First-principles data

ZrNb5InSb [Pmm2] was studied in r2SCAN+rVV10, where its calculated band-gap energy equals 0.00 eV.

rhombohedral GaZn4SbTe4 [R3m, No. 160] was studied in G0W0 with spin-orbit coupling, where its calculated band-gap energy equals 1.61 eV.

GdB3O6 [R-3c] was studied in HSE06, where its calculated band-gap energy equals 6.01 eV.

Within HSEsol, orthorhombic ordered Ga0.75Al0.25P [Pmn2_1, No. 31] is found to have a calculated band-gap energy of 2.07 eV.

tetragonal As4S4 [I-42m, No. 121] was studied in HSE06, where its calculated band-gap energy equals 2.16 eV. In experiments on As4S4 (α-realgar, P21/c), the band gap is 2.4 eV.

Within HSE06, tetragonal Bi8Sn2CuCo9Zr10 [P-4, No. 81] is found to have a calculated band-gap energy of 1.14 eV.

Within HSE06, monoclinic MgSb2 [P2_1/c, No. 14] is found to have a calculated band-gap energy of 0.98 eV.

Within HSE06, HgAl2GeAs4 [I-42m] is found to have a calculated band-gap energy of 1.32 eV.

Within HSE06, monoclinic RhNa9Si6O18 [Pc, No. 7] is found to have a calculated band-gap energy of 4.00 eV.

tetragonal B4As3P [I-42m, No. 121] was studied in G0W0 with spin-orbit coupling, where its calculated band-gap energy equals 1.98 eV.

monoclinic Fe3GdO6 [P2_1/c, No. 14] was studied in HSE06, where its calculated band-gap energy equals 2.80 eV.

AgAuInAlTe4 [I-4] was studied in HSE06+D3, where its calculated band-gap energy equals 1.22 eV.

Within HSE06, Hf2O(PO4)2 [Cmce] is found to have a calculated band-gap energy of 6.73 eV.

Within r2SCANh, orthorhombic GaSe [Pnnm, No. 58] is found to have a calculated band-gap energy of 2.01 eV. Experimentally, GaSe (phase not stated) has a band gap of 2.0 eV.

monoclinic PbSr2 [C2/m, No. 12] was studied in r²SCAN, where its calculated band-gap energy equals 0.00 eV.

tetragonal BeSiB2P4 [I-4, No. 82] was studied in r²SCAN, where its calculated band-gap energy equals 1.20 eV.

trigonal CdGeTeSe [P3m1, No. 156] was studied in DD-RSH-CAM with spin-orbit coupling, where its calculated band-gap energy equals 1.06 eV.

Within HSEsol, orthorhombic AlY3Po6 [Cmc2_1, No. 36] is found to have a calculated band-gap energy of 1.28 eV.

monoclinic ReAlO4 [C2/m, No. 12] was studied in r²SCAN, where its calculated band-gap energy equals 0.00 eV.

Within G0W0 with spin-orbit coupling, orthorhombic CdGe2Se [Pmn2_1, No. 31] is found to have a calculated band-gap energy of 0.66 eV.

Within HSE06, tetragonal AlCd2CuSe4 [I-42m, No. 121] is found to have a calculated band-gap energy of 1.80 eV.

Within HSE06, monoclinic ordered Ga1.5Al1.5O4 [Cm, No. 8] is found to have a calculated band-gap energy of 3.41 eV.

Au7InGa3Rh3O14 [P63] was studied in HSE06, where its calculated band-gap energy equals 1.69 eV.

Within HSE06, trigonal BaB3N3F2 [P-3, No. 147] is found to have a calculated band-gap energy of 5.71 eV.